First-principles data

Li2 Ni1 Np1 O6 (P1) was studied in HSE06, where its calculated min. direct gap equals 1.70 eV and its calculated band gap with SOC equals 1.64 eV.
Within r2SCAN, ErTmO2S (P3m1) is found to have an ab-plane hole mass of 0.73 m_e and a hole mass parallel to the c-axis of 6.1 m_e.
Ba7 N6 Si1 (Pbcn) was studied in r2SCAN, where its calculated min. direct gap equals 1.40 eV.
Cl8 H2 Rb1 V1 (P$\bar{1}$) was studied in r²SCAN + spin-orbit coupling, where its energy separation of the spin-split valence bands equals 0.00 meV, its α (VB spin splitting) equals 0.00 eV Å, its conduction band spin-splitting energy equals 0.00 meV and its conduction-band spin-splitting coefficient α equals 0.00 eV Å.
Within r²SCAN+rVV10, Cl6 Ga4 H1 (Pmn2$_1$) is found to have a mean net atomic charge of Ga from Bader analysis of 1.05 e, a mean net atomic charge of H from Bader analysis of -0.35 e and a mean net atomic charge of Cl from Bader analysis of -0.64 e.
Al5 Co2 Hf2 Mn1 (P4/mbm) was studied in r2SCAN, where its Drude plasma frequency equals 2.13 eV, its v$_F$,rms equals 2.40 ×10⁵ m/s, its λ × ρ$_0$ equals 30.6 ×10⁻¹⁶ Ω m², its minimum unscreened plasma frequency equals 2.08 eV, its largest principal plasma frequency equals 2.24 eV and its resistivity × MFP along the best axis equals 25.8 ×10⁻¹⁶ Ω m².
Within HSE06, Br6 Cs2 Rb1 Tl3 (C2/m) is found to have a calculated min. direct gap of 4.14 eV, a calculated band gap with SOC of 3.82 eV and a calculated smallest same-k valence-to-conduction gap with SOC of 3.92 eV.
Rh2 Zr3 (P4/mmm) was studied in r2SCAN, where its real part ε$_1$ of the complex permittivity for 633 nm light equals -7.4 and its dielectric loss factor ε″ at 633 nm wavelength equals 16.
Within r²SCAN+U, Mn1 O6 Pt1 Sb1 (C2/c) is found to have a zz component of the Mn electric-field-gradient tensor in its principal axis system of -3.97 ×10²¹ V/m², an EFG asymmetry parameter η at the Mn site of 0.62, an absolute value of the nuclear quadrupole coupling constant of manganese of 31.7 MHz, a highest pure quadrupole resonance frequency of manganese of 8.92 MHz, a zz component of the Sb electric-field-gradient tensor in its principal axis system of 7.66 ×10²¹ V/m² and an EFG asymmetry parameter η at the Sb site of 0.46.
Ca3 Mg4 Si4 (Immm) was studied in r2SCAN, where its ratio of absorption cross-section to particle volume for a small sphere suspended in water at wavelengths of 400 to 700 nm equals 7.0 μm²/μm³ and its ratio of absorption cross-section to particle volume for a small sphere suspended in water at wavelengths of 700 to 1350 nm equals 0.96 μm²/μm³.
As4 Ce1 Cs2 In2 (C2/m) was studied in r²SCAN+rVV10, where its closest In–As contact distance equals 2.60 Å, its closest Ce–As contact distance equals 2.93 Å and its closest Cs–As contact distance equals 3.73 Å.
Na6 O6 Se1 (R$\bar{3}$) was studied in r²SCAN + spin-orbit coupling, where its energy separation of the spin-split valence bands equals 0.00 meV, its α (VB spin splitting) equals 0.00 eV Å, its conduction band spin-splitting energy equals 0.00 meV and its conduction-band spin-splitting coefficient α equals 0.00 eV Å.
Cr3 Rb1 S5 (C2/m) was studied in HSE06, where its calculated E$_{gap}$ equals 2.11 eV.
Within r²SCAN+rVV10, antimony-121 Mössbauer spectra of SnSb (tin antimonide) (I4mm) is found to have a Sb isomer shift relative to InSb of -1.15 mm/s, a Mössbauer quadrupole coupling of antimony of 3.86 mm/s, a zz component of the Sb electric-field-gradient tensor in its principal axis system of -8.81 ×10²¹ V/m² and an EFG asymmetry parameter η at the Sb site of 0.00.
K3 Na2 O6 Re1 (C2/m) was studied in r²SCAN shifted to the HSE06 gap, where its refractive index along the b axis at 589 nm equals 2.04, its refractive index at 589 nm nearly normal to the bc plane equals 2.04 and its n (λ = 589 nm, E at 4° to c) equals 2.05.
Ag2 Au1 Ge1 (F$\bar{4}$3m) was studied in r2SCAN, where its interband part of Im ε(ω) at a photon energy of 3 eV equals 14 and its interband part of Im ε(ω) at a photon energy of 5 eV equals 4.9.